Relaxed structures from a DFT study of Li on Zn's site at the S core of the 30° Shockley partial in ZnS (F-43m)

They can include metastable forms and reference structures, such as a clean host or a free molecule. Learned potentials proposed many of the starting structures, and made any amorphous part.

The defect in the dipole's cell (LiS288Zn287, charge -1), relaxed in r2SCAN:
576
Lattice="20.4859 -18.6917 0.9476 19.2474 18.6917 -1.1336 0 0 15.2456" pbc="T T T"
Zn 12.669 9.676 -0.459
Zn 25.904 9.768 -0.528
S 12.696 12.042 -0.46
S 25.898 12.072 -0.489
S 21.558 5.834 -0.361
Zn 17.104 6.577 -0.361
Zn 23.734 6.64 -0.422
S 17.104 8.922 -0.397
S 23.716 8.956 -0.442
Zn 19.302 9.708 -0.393
S 19.317 12.043 -0.375
Zn 14.913 12.796 -0.388
Zn 21.522 12.845 -0.404
Zn 21.613 3.508 -0.274
S 21.552 15.171 -0.338
Zn 17.184 15.935 -0.302
S 24.025 -0.401 -0.071
Zn 19.606 0.388 -0.086
Zn 26.152 0.44 -0.102
Zn 12.979 0.342 -0.027
S 22.007 -3.5 0.094
Zn 17.556 -2.724 0.094
Zn 24.198 -2.741 0.118
S 15.391 -3.516 0.169
S 28.75 -3.444 0.222
Zn 28.737 -5.838 0.31
S 13.267 -6.655 0.358
Zn 11.031 -2.726 0.398
Zn 30.989 -2.784 0.54
Zn 8.857 -5.831 0.553
S 8.838 -3.543 0.637
S 35.443 -3.546 0.627
Zn 4.521 -2.705 0.744
S 31.177 -0.402 0.807
S 37.769 -0.415 0.757
Zn 35.606 0.379 0.802
S 4.578 -0.385 0.854
Zn 2.429 0.413 0.915
Zn 9.149 0.373 0.956
S 35.741 2.708 0.982
Zn 4.834 3.501 1.061
Zn 31.469 3.602 1.112
S 31.448 5.894 1.182
Zn 7.138 6.593 1.231
Zn 29.253 0.627 1.317
S 9.378 2.674 1.269
S 29.254 2.871 1.348
S 11.568 5.759 1.415
Zn 27.023 6.692 1.355
S 27.014 8.99 1.367
Zn 24.816 12.873 1.429
Zn 11.564 3.346 1.484
S 24.856 5.858 1.48
Zn 13.755 6.538 1.495
Zn 20.431 6.609 1.542
S 13.781 8.906 1.455
S 20.416 8.939 1.512
Zn 15.984 9.678 1.506
Zn 22.609 9.74 1.47
S 16.011 12.028 1.518
S 22.613 12.061 1.495
Zn 18.22 12.815 1.534
S 16.125 2.709 1.611
S 22.739 2.719 1.64
Zn 18.3 3.487 1.637
Zn 24.886 3.545 1.558
S 18.246 5.824 1.552
S 18.262 15.154 1.598
Zn 20.48 15.962 1.576
S 20.735 -0.398 1.834
S 27.325 -0.385 1.832
Zn 16.307 0.377 1.822
Zn 22.894 0.396 1.817
S 14.167 -0.41 1.886
S 23.06 -15.946 2.033
S 18.689 -3.505 2.007
S 25.357 -3.486 2.042
Zn 20.868 -2.73 1.987
Zn 18.708 -15.176 2.057
S 18.763 -12.844 2.127
S 25.375 -12.83 2.12
Zn 20.979 -12.058 2.098
S 20.987 -9.717 2.12
Zn 23.198 -8.949 2.126
S 16.557 -6.618 2.148
S 23.185 -6.6 2.093
Zn 18.743 -5.832 2.09
Zn 25.391 -5.846 2.131
Zn 27.565 -2.757 2.09
Zn 14.256 -2.722 2.07
Zn 14.413 -12.041 2.21
S 14.393 -9.735 2.249
S 27.616 -9.716 2.204
Zn 16.587 -8.936 2.165
S 29.849 -6.607 2.234
Zn 29.835 -8.993 2.28
Zn 12.16 -5.865 2.27
S 12.126 -3.584 2.265
Zn 9.972 -8.929 2.391
S 9.956 -6.633 2.442
Zn 32.074 -5.891 2.388
S 32.111 -3.522 2.449
Zn 34.354 -2.777 2.535
S 5.583 -3.51 2.636
Zn 7.799 -2.683 2.562
S 7.838 -0.386 2.737
S 34.48 -0.427 2.697
Zn 32.353 0.424 2.736
Zn 38.88 0.391 2.673
S 1.312 -0.394 2.813
Zn 5.712 0.42 2.752
Zn 34.696 3.521 2.897
S 32.479 2.733 3.002
S 5.933 2.754 2.989
Zn 8.232 3.424 3.092
Zn 30.351 6.681 3.102
S 8.216 5.812 3.169
S 28.144 5.925 3.249
Zn 28.118 3.641 3.266
Zn 10.441 6.529 3.293
S 10.454 8.917 3.255
Zn 25.905 9.769 3.284
S 25.899 12.073 3.324
S 12.789 2.669 3.432
S 14.916 5.807 3.415
Zn 23.734 6.64 3.389
S 17.105 8.923 3.415
S 23.717 8.957 3.37
Zn 12.663 9.668 3.35
Zn 19.303 9.71 3.419
S 12.691 12.034 3.352
S 19.318 12.045 3.436
Zn 14.91 12.792 3.423
Zn 21.523 12.848 3.408
S 26.009 2.746 3.469
Zn 14.962 3.455 3.502
Zn 21.613 3.509 3.537
S 21.558 5.835 3.45
Zn 17.107 6.579 3.451
S 21.555 15.175 3.473
Zn 17.182 15.933 3.509
S 19.446 2.716 3.557
S 10.938 -0.541 3.714
S 17.448 -0.399 3.743
S 24.025 -0.401 3.74
Zn 19.607 0.388 3.725
Zn 26.152 0.441 3.709
Zn 12.993 0.336 3.791
Zn 21.992 -15.169 3.936
S 22.007 -3.5 3.905
Zn 17.557 -2.724 3.905
Zn 24.197 -2.741 3.929
S 19.768 -15.965 3.96
S 22.059 -12.828 4.005
Zn 17.685 -12.053 4.038
Zn 24.288 -12.063 4.014
S 24.3 -9.708 4.039
Zn 19.884 -8.943 4.025
S 19.862 -6.609 3.998
Zn 22.058 -5.84 3.991
S 15.392 -3.516 3.98
S 28.749 -3.444 4.034
S 15.479 -12.852 4.106
S 17.683 -9.727 4.066
Zn 26.517 -8.954 4.095
S 26.521 -6.585 4.052
Zn 15.44 -5.829 4.056
Zn 28.736 -5.838 4.121
Zn 13.29 -8.953 4.164
S 13.267 -6.654 4.168
Zn 11.035 -2.726 4.21
S 11.081 -9.713 4.283
Zn 8.858 -5.831 4.365
S 8.84 -3.541 4.45
S 35.441 -3.549 4.438
Zn 30.989 -2.784 4.352
Zn 4.523 -2.699 4.552
S 31.176 -0.403 4.619
S 37.767 -0.416 4.57
Zn 35.604 0.379 4.614
S 4.584 -0.371 4.658
Zn 9.122 0.322 4.749
Zn 2.427 0.412 4.724
S 35.739 2.708 4.794
Zn 4.845 3.513 4.891
Zn 31.468 3.602 4.923
S 9.326 2.679 5.048
S 31.447 5.894 4.993
Zn 29.253 0.626 5.128
Zn 7.126 6.585 5.06
S 29.253 2.871 5.159
S 11.56 5.76 5.228
Zn 27.023 6.692 5.167
S 27.015 8.99 5.179
Zn 24.816 12.876 5.24
Zn 11.57 3.364 5.279
S 24.856 5.858 5.292
Zn 13.76 6.537 5.307
S 13.776 8.903 5.266
S 20.417 8.94 5.323
Zn 15.981 9.677 5.317
Zn 22.609 9.741 5.281
S 16.009 12.027 5.329
S 22.613 12.063 5.306
Zn 18.219 12.815 5.345
S 16.131 2.708 5.429
Zn 24.886 3.545 5.37
S 18.247 5.824 5.364
Zn 20.432 6.61 5.354
S 18.262 15.153 5.409
Zn 20.48 15.963 5.387
S 22.74 2.72 5.451
Zn 18.306 3.487 5.452
S 20.735 -0.398 5.645
S 27.324 -0.385 5.644
Zn 16.313 0.374 5.635
Zn 22.894 0.396 5.629
S 14.173 -0.413 5.703
S 23.081 -15.943 5.835
S 18.689 -3.505 5.818
Zn 20.868 -2.73 5.799
Zn 18.704 -15.174 5.871
S 18.76 -12.843 5.939
S 25.372 -12.827 5.928
Zn 20.974 -12.054 5.911
S 20.984 -9.715 5.932
Zn 23.193 -8.946 5.938
S 23.183 -6.598 5.904
Zn 18.743 -5.832 5.901
Zn 25.388 -5.844 5.944
S 25.355 -3.485 5.855
Zn 27.564 -2.757 5.902
Zn 14.259 -2.726 5.883
Zn 14.413 -12.041 6.021
S 27.619 -9.733 6.008
Zn 16.586 -8.936 5.976
S 16.557 -6.618 5.958
S 29.848 -6.613 6.045
S 14.393 -9.735 6.059
Zn 29.836 -8.995 6.094
Zn 12.161 -5.866 6.082
S 12.127 -3.584 6.077
Zn 9.973 -8.929 6.203
Zn 32.073 -5.894 6.2
S 9.956 -6.633 6.253
S 32.11 -3.525 6.26
Zn 34.352 -2.779 6.346
S 5.581 -3.505 6.447
Zn 7.799 -2.686 6.376
S 34.479 -0.428 6.508
Zn 32.351 0.423 6.547
Zn 38.881 0.392 6.483
S 1.315 -0.392 6.622
S 7.837 -0.385 6.552
Zn 5.709 0.411 6.571
Zn 34.693 3.522 6.708
S 32.477 2.732 6.813
S 5.926 2.75 6.807
Zn 8.202 3.437 6.927
Zn 30.351 6.681 6.914
S 8.216 5.813 6.982
Zn 28.118 3.64 7.078
S 28.144 5.924 7.061
Zn 10.444 6.533 7.119
S 10.453 8.916 7.068
Zn 25.905 9.769 7.095
S 25.899 12.073 7.134
S 12.768 2.668 7.232
S 14.911 5.803 7.227
Zn 23.735 6.641 7.201
S 17.102 8.921 7.226
S 23.717 8.957 7.181
Zn 12.664 9.667 7.165
Zn 19.301 9.709 7.23
S 12.691 12.033 7.163
S 19.317 12.044 7.247
Zn 14.909 12.792 7.235
Zn 21.522 12.847 7.219
S 26.009 2.746 7.281
Zn 14.951 3.451 7.309
Zn 21.616 3.509 7.349
S 21.559 5.835 7.262
Zn 17.105 6.577 7.262
S 21.554 15.175 7.284
Zn 17.181 15.933 7.32
S 19.449 2.716 7.37
S 10.934 -0.542 7.517
Zn 19.609 0.387 7.537
Zn 26.152 0.441 7.521
S 17.451 -0.4 7.556
S 24.025 -0.4 7.551
Zn 12.991 0.33 7.604
Zn 22.001 -15.169 7.743
S 22.006 -3.499 7.717
Zn 17.558 -2.725 7.717
Zn 24.196 -2.739 7.741
S 19.775 -15.964 7.767
S 22.059 -12.828 7.813
Zn 24.285 -12.061 7.833
S 24.3 -9.708 7.848
Zn 19.881 -8.94 7.838
S 19.861 -6.608 7.81
Zn 22.056 -5.839 7.803
S 15.393 -3.518 7.792
S 28.749 -3.447 7.845
S 15.477 -12.852 7.917
Zn 17.683 -12.051 7.85
S 17.681 -9.726 7.877
Zn 26.519 -8.961 7.905
S 26.522 -6.592 7.86
Zn 15.441 -5.831 7.868
Zn 28.736 -5.84 7.933
Zn 13.29 -8.955 7.975
S 13.268 -6.656 7.979
Zn 11.036 -2.728 8.022
S 11.081 -9.713 8.094
Zn 8.859 -5.832 8.177
S 35.441 -3.55 8.249
Zn 30.989 -2.785 8.163
S 8.84 -3.542 8.262
Zn 4.522 -2.7 8.367
S 31.177 -0.404 8.431
S 37.767 -0.416 8.379
Zn 35.604 0.379 8.424
S 4.584 -0.372 8.473
Zn 2.427 0.413 8.537
Zn 9.136 0.319 8.583
S 35.738 2.708 8.603
Zn 4.843 3.513 8.722
Zn 31.468 3.602 8.736
S 9.322 2.679 8.837
S 31.447 5.894 8.804
Zn 29.253 0.626 8.94
Zn 7.127 6.584 8.89
S 29.253 2.87 8.971
S 11.559 5.759 9.044
Zn 27.023 6.692 8.978
S 27.015 8.99 8.99
Zn 11.567 3.362 9.098
S 24.856 5.858 9.103
Zn 13.759 6.536 9.122
S 13.776 8.902 9.078
S 20.416 8.939 9.134
Zn 15.981 9.676 9.129
Zn 22.608 9.74 9.092
S 16.008 12.026 9.141
S 22.612 12.061 9.117
Zn 24.815 12.874 9.051
S 16.127 2.707 9.234
Zn 24.887 3.545 9.182
S 18.245 5.823 9.175
Zn 20.431 6.609 9.165
Zn 18.219 12.814 9.157
S 18.261 15.153 9.219
Zn 20.479 15.962 9.199
S 22.74 2.719 9.264
Zn 18.303 3.486 9.261
Zn 16.312 0.374 9.445
Zn 22.894 0.396 9.441
S 14.172 -0.414 9.512
S 20.736 -0.398 9.458
S 27.324 -0.385 9.455
S 23.079 -15.943 9.644
S 18.689 -3.505 9.631
Zn 20.868 -2.73 9.611
Zn 18.703 -15.174 9.676
S 18.76 -12.843 9.748
S 25.372 -12.826 9.739
Zn 20.973 -12.053 9.722
S 20.984 -9.714 9.742
Zn 23.193 -8.946 9.75
S 23.183 -6.598 9.714
Zn 18.743 -5.832 9.714
S 25.356 -3.486 9.664
Zn 27.564 -2.757 9.713
Zn 14.258 -2.727 9.694
Zn 14.413 -12.041 9.834
S 27.619 -9.734 9.818
Zn 16.586 -8.936 9.789
S 16.557 -6.618 9.771
Zn 25.388 -5.844 9.753
S 14.393 -9.735 9.872
Zn 29.836 -8.995 9.911
S 29.848 -6.613 9.856
Zn 12.161 -5.869 9.892
S 12.129 -3.589 9.886
Zn 9.972 -8.93 10.014
Zn 32.073 -5.894 10.013
S 9.956 -6.634 10.065
S 32.111 -3.525 10.071
Zn 34.353 -2.779 10.158
Zn 7.799 -2.684 10.19
S 5.582 -3.508 10.257
S 34.48 -0.428 10.319
Zn 38.88 0.391 10.293
S 1.312 -0.394 10.432
S 7.838 -0.388 10.366
Zn 5.713 0.42 10.39
Zn 32.353 0.424 10.358
Zn 34.696 3.521 10.52
S 32.479 2.733 10.624
S 5.928 2.753 10.622
Zn 30.351 6.68 10.726
Zn 8.229 3.418 10.768
S 8.215 5.809 10.795
Zn 28.118 3.64 10.889
S 28.144 5.924 10.872
Zn 10.438 6.529 10.941
S 10.454 8.916 10.881
Zn 25.904 9.768 10.906
S 25.898 12.071 10.946
S 12.776 2.667 11.037
S 14.912 5.804 11.038
Zn 23.734 6.64 11.012
S 17.103 8.921 11.037
S 23.716 8.956 10.992
Zn 12.663 9.667 10.979
Zn 19.301 9.708 11.041
S 12.691 12.034 10.975
Zn 14.91 12.792 11.047
Zn 21.521 12.846 11.031
S 26.009 2.745 11.092
Zn 14.951 3.451 11.118
S 21.558 5.834 11.073
Zn 17.104 6.577 11.074
S 19.316 12.043 11.058
S 21.552 15.172 11.095
Zn 17.182 15.933 11.132
S 19.446 2.716 11.18
Zn 21.613 3.508 11.16
S 10.934 -0.558 11.326
Zn 19.607 0.388 11.349
Zn 26.152 0.44 11.332
S 17.449 -0.4 11.367
S 24.026 -0.401 11.363
Zn 12.981 0.331 11.411
Zn 21.988 -15.166 11.548
S 22.007 -3.5 11.529
Zn 17.557 -2.725 11.529
S 19.766 -15.965 11.574
S 22.059 -12.826 11.621
S 19.862 -6.609 11.622
Zn 22.058 -5.84 11.615
S 15.392 -3.517 11.604
Zn 24.197 -2.741 11.552
S 15.479 -12.852 11.729
Zn 17.685 -12.053 11.663
Zn 24.289 -12.061 11.651
S 17.683 -9.727 11.689
S 24.3 -9.705 11.657
Zn 26.519 -8.956 11.715
Zn 19.884 -8.943 11.651
S 26.522 -6.586 11.668
Zn 15.44 -5.83 11.68
Zn 28.736 -5.838 11.745
S 28.749 -3.444 11.655
Zn 13.29 -8.954 11.787
S 13.267 -6.656 11.791
Zn 11.034 -2.736 11.834
S 11.081 -9.714 11.906
Zn 8.856 -5.831 11.989
Zn 30.989 -2.784 11.975
S 8.837 -3.544 12.076
S 35.441 -3.549 12.061
Zn 4.521 -2.702 12.176
S 31.177 -0.403 12.241
S 37.769 -0.416 12.191
Zn 35.606 0.379 12.236
S 4.579 -0.381 12.279
Zn 2.428 0.414 12.346
Zn 9.154 0.354 12.396
S 35.741 2.708 12.416
Zn 4.824 3.505 12.541
Zn 31.469 3.602 12.547
S 9.333 2.662 12.639
S 31.447 5.894 12.616
Zn 7.142 6.586 12.72
Zn 29.253 0.626 12.751
S 29.254 2.871 12.782
Zn 27.023 6.691 12.789
S 27.014 8.989 12.801
Zn 11.525 3.35 12.888
S 11.561 5.758 12.856
S 24.856 5.857 12.914
Zn 13.751 6.534 12.933
S 13.78 8.903 12.889
S 20.416 8.939 12.946
Zn 15.982 9.677 12.94
Zn 22.609 9.74 12.904
S 22.613 12.061 12.929
Zn 24.815 12.876 12.863
S 16.125 2.708 13.046
Zn 24.886 3.545 12.993
S 18.246 5.823 12.986
Zn 20.431 6.609 12.976
S 16.01 12.027 12.952
Zn 18.22 12.815 12.968
S 18.263 15.153 13.031
Zn 20.481 15.962 13.011
S 22.739 2.719 13.074
Zn 18.3 3.486 13.072
S 14.168 -0.412 13.322
S 20.735 -0.398 13.269
S 27.325 -0.385 13.266
Zn 16.307 0.376 13.256
Zn 22.894 0.395 13.252
S 23.054 -15.944 13.443
S 18.689 -3.505 13.442
Zn 20.868 -2.73 13.423
Zn 18.708 -15.176 13.491
S 25.377 -12.825 13.546
Zn 20.978 -12.057 13.535
S 23.185 -6.599 13.527
Zn 18.743 -5.833 13.526
S 25.357 -3.486 13.476
Zn 27.565 -2.757 13.524
Zn 14.256 -2.723 13.506
S 18.763 -12.844 13.56
Zn 14.413 -12.041 13.645
S 20.987 -9.717 13.554
S 27.617 -9.72 13.622
Zn 16.587 -8.936 13.6
Zn 23.198 -8.949 13.563
S 16.557 -6.618 13.583
Zn 25.391 -5.846 13.566
S 14.393 -9.735 13.683
Zn 29.835 -8.994 13.725
S 29.849 -6.608 13.666
Zn 12.16 -5.868 13.705
S 12.127 -3.588 13.701
Zn 9.972 -8.93 13.826
Zn 32.074 -5.892 13.824
S 9.955 -6.635 13.876
S 32.111 -3.522 13.883
Zn 34.354 -2.777 13.969
Zn 7.797 -2.667 14.002
S 5.582 -3.507 14.069
S 34.48 -0.427 14.131
Zn 38.883 0.392 14.105
S 1.315 -0.394 14.245
S 7.829 -0.376 14.176
Zn 5.696 0.441 14.195
Zn 32.353 0.424 14.17
Zn 34.697 3.521 14.331
S 5.858 2.731 14.417
S 32.48 2.733 14.436
Zn 30.351 6.68 14.537
Li 8.182 3.434 14.566
S 8.222 5.851 14.609
Zn 28.118 3.64 14.701
S 28.144 5.924 14.684
Zn 10.416 6.535 14.741
S 10.465 8.933 14.691
S 12.767 2.672 14.848
S 14.913 5.804 14.848
S 26.009 2.745 14.903
Zn 14.941 3.451 14.928
S 19.446 2.716 14.991
S 10.93 -0.545 15.14
S 17.447 -0.399 15.177
S 19.771 -15.966 15.39
Zn 22.001 -15.174 15.367
S 22.064 -12.831 15.436
S 19.863 -6.61 15.433
Zn 22.059 -5.841 15.426
S 15.479 -12.852 15.54
Zn 17.686 -12.054 15.473
Zn 24.296 -12.068 15.455
S 17.684 -9.727 15.5
S 24.304 -9.709 15.471
Zn 26.526 -8.961 15.526
Zn 19.885 -8.943 15.461
S 26.523 -6.588 15.482
Zn 15.439 -5.829 15.491
Zn 13.29 -8.954 15.599
S 11.081 -9.714 15.717
